HSE06 on r²SCAN geometries run on underdense amorphous InGaZnO₄ of density 5.53 g/cm³, In atom (bonded to 5 O; 2.52 Å from the defect) at an O vacancy holding one H (charge +1; as H on metal; the missing O was bonded to 1 In and 2 Zn; nearest metals Zn at 1.5 Å, Zn at 1.6 Å, In at 2.5 Å, Ga at 2.9 Å and Zn at 3.4 Å) (remark: such values missed their lab check, which had only other elements; a learned potential made the glass) finished: quadrupole coupling C_Q of ¹¹⁵In = 156 MHz